{"formula": "tetragonal PtS", "xc": "r2SCAN, of the electrons alone, at long wavelengths", "birefringence Δn": 0.730, "refractive index (RI)": 3.579}
{"formula": "RbNa2CrO4", "sg": "I-42m", "xc": "HSE06, on the structure from r2SCAN+U, of the electrons alone, at long wavelengths", "birefringence Δn": 0.008, "refractive index (RI)": 1.660}
{"formula": "molybdenum oxide (Mo2O3)", "sg": "R-3c", "xc": "HSE06, on the structure from r2SCAN+U, of the electrons alone, at long wavelengths", "birefringence Δn": 0.014, "refractive index (RI)": 2.623}
{"formula": "barium lutetium oxide (Ba2Lu2O5)", "sg": "Ima2", "xc": "r2SCAN, of the electrons alone, at long wavelengths", "birefringence Δn": 0.010, "refractive index (RI)": 1.947}
{"formula": "calcium platinum oxide (CaPtO3)", "sg": "Cmcm", "xc": "PBE0, of the electrons alone, at long wavelengths", "birefringence Δn": 0.448, "refractive index (RI)": 2.344}
{"formula": "scandium hafnium oxide (Sc2HfO5)", "sg": "Pnma", "xc": "r2SCAN, of the electrons alone, at long wavelengths", "birefringence Δn": 0.048, "refractive index (RI)": 2.266}
{"formula": "Cu2GaAlS4", "sg": "I-4", "xc": "HSE06, of the electrons alone, at long wavelengths", "birefringence Δn": 0.012, "refractive index (RI)": 2.411}
{"formula": "potassium copper tantalum selenide (K2CuTaSe4)", "sg": "Fddd", "xc": "r2SCAN, of the electrons alone, at long wavelengths", "birefringence Δn": 0.346, "refractive index (RI)": 2.174}